DFT results

We ran optB88-vdW//rev-vdW-DF2 on the reaction HCOOH* → HCOO* + H* on Rh(111) precovered with 1.3 acac per nm² (1.57 nm² cell, acac: acetylacetonate) (remark: the same calculation in rev-vdW-DF2 missed its lab check on clean surfaces' barriers) and found that its energy barrier for the surface reaction from the adsorbed initial state is 0.43 eV and its activation energy of the reverse reaction from the separately adsorbed products is 1.07 eV.
When cleavage of Zr(C2H5)Cl3* into Zr(C2H4)Cl3* + H* on a D0₂₃ ZrAl3(110) slab terminated by Al is calculated with RPBE//rev-vdW-DF2 (remark: the barrier may be too low, as DFT didn't follow the whole path), the energy barrier for the surface reaction from the adsorbed initial state is 0.61 eV.
When the reaction IrF6* → IrF5* + F* on Si-terminated IrSi(011) (axes b < a < c) precovered with 7.6 Si per nm² (in-plane cell area 1.57 nm²) is calculated with rev-vdW-DF2 (remark: this method missed its lab check on clean surfaces' barriers; the surface itself rearranges; an adsorbed state may be short-lived; it may split as it lands; further bonds break past the saddle), the energy barrier for the surface reaction from the adsorbed initial state is 0.09 eV.
When the reaction Si2H6* → SiH3SiH2* + H* on Si-terminated CoSi2(111) precovered with 2.7 (Cp) per nm² (1.49 nm² cell) is calculated with rev-vdW-DF2 (remark: this method missed its lab check on clean surfaces' barriers; the barrier may be far too high, as the path may not begin at the reactant's lowest pose; the layer rearranges into a higher form than its reference, and a lower one may exist; the search may have missed a lower arrangement of the layer; DFT didn't follow the whole path), the energy barrier for the surface reaction from the adsorbed initial state is 0.76 eV and the transition-state energy relative to the gas-phase reactant is 0.39 eV.